ordered In<sub>0.25</sub>Ga<sub>0.75</sub>Se<sub>0.75</sub>S<sub>0.25</sub> (P3m1, #156) ((0001) biaxial strain, ε = +2%) was studied in PBE+D3(BJ) (remark: without LO-TO splitting), where its top zone-centre optical mode equals 299 cm⁻¹.

In<sub>2</sub>NAs (R3m, #160) was studied in PET-OMat-S (machine-learned potential) (remark: without LO-TO splitting), where its top zone-centre optical mode equals 449 cm⁻¹.

Within DFT-PBEsol, cubic diamond (C) (remark: without LO-TO splitting) is found to have a top zone-centre optical mode of 1307 cm⁻¹. When C (Fd-3m) is measured, the highest zone-centre phonon is 1332 cm⁻¹ (diamond, single crystal, T2g, Raman).

NbW<sub>3</sub>CN<sub>3</sub> (Cm, #8) was studied in MACE-MPA-0 (machine-learned potential) (remark: without LO-TO splitting), where its top zone-centre optical mode equals 516 cm⁻¹.

Within PET-MAD-S 1.6 (machine-learned potential), Al<sub>3</sub>NAsSb (P3m1, #156) (remark: without LO-TO splitting) is found to have a top zone-centre optical mode of 727 cm⁻¹.

CaPbPt<sub>3</sub>O<sub>8</sub> (R3m, #160) was studied in MACE-MPA-0 (machine-learned potential) (remark: without LO-TO splitting), where its top zone-centre optical mode equals 528 cm⁻¹.

Within PBE+D3(BJ), SnO (Pmn21) (-1% uniaxial strain along [001]) (remark: without LO-TO splitting) is found to have a top zone-centre optical mode of 460 cm⁻¹.

Within DFT-PBE, norsethite BaMgC<sub>2</sub>O<sub>6</sub> (R-3m, #166) ((10-10) biaxial strain, ε = +1.5%) (remark: without LO-TO splitting) is found to have a top zone-centre optical mode of 1416 cm⁻¹.

Within DFT-PBEsol, a 2D slab of SnPtSe<sub>2</sub>S<sub>2</sub> (strained +3% along both in-plane axes) (remark: without LO-TO splitting) is found to have a top zone-centre optical mode of 317 cm⁻¹.

Within rev-vdW-DF2, TiNbCN (P4/mmm, #123) (remark: without LO-TO splitting) is found to have a top zone-centre optical mode of 596 cm⁻¹.

Within DFT-PBE, rock-salt NbC (Fm-3m) (+1.5% biaxial strain in the (001) plane) (remark: without LO-TO splitting) is found to have a top zone-centre optical mode of 537 cm⁻¹. In the lab, unstrained NbC (Fm-3m) shows a zone-centre TO phonon of 17 THz (zone-centre optical mode, TO and LO not distinguished).

Within DFT-PBE, Ga<sub>2</sub>AlAs<sub>2</sub>Sb (I-4m2, #119) (+1% equibiaxial strain in (001), other strain components zero) (remark: without LO-TO splitting) is found to have a top zone-centre optical mode of 337 cm⁻¹.

Within DFT-PBEsol, ordered In<sub>0.5</sub>Al<sub>0.5</sub>P (P3m1, #156) ((11-20) biaxial strain, ε = -1%) (remark: without LO-TO splitting) is found to have a top zone-centre optical mode of 419 cm⁻¹.

Within PET-MAD-S 1.6 (machine-learned potential), L10 NiZn ((001) biaxial strain, ε = +3%) (remark: without LO-TO splitting) is found to have a top zone-centre optical mode of 261 cm⁻¹.

HgSiNBi (P3m1) was studied in optB88-vdW (remark: without LO-TO splitting), where its top zone-centre optical mode equals 779 cm⁻¹.

Na2AgI3 (P-3m1) was studied in DFT (LDA) (remark: without LO-TO splitting), where its top zone-centre optical mode equals 186 cm⁻¹.